Calculated properties

compound	space group	method	formation energy [eV atom⁻¹]
CrNi3S4	P-43m, cubic	HSE06	-0.38